Calculated properties

* PrRe4Si2 (space group Cmmm): DFT (r2SCAN) hyperbolic window width ΔE 0.00 eV, C* value in CIELAB colour space 5, CIELAB L* 71, red–green coordinate a* 1, CIE 1976 colour parameter b* -5, smallest principal value of ħω_p 2.22 eV
* Ti(SeO3)2 (space group P21/c): TASK computed smallest vertical gap minus fundamental gap at the TASK level 0.01 eV